Calculated properties

| Crystal | Symmetry | Method | Density of states within about 0.4 eV of the Fermi level [states/eV per atom] |
|---|---|---|---|
| ZrTiPd | P4/mmm | r²SCAN | 0.727 |